Computed values

With r2SCAN+rVV10, we obtain for a film of Ga2O3(01-12) [R-3c] on CuBS2(101) [I-42d] a work of separation of 0.943 J/m2, a shortest film–substrate distance of 1.36 Å and an interface dipole potential step ΔV of -0.473 eV.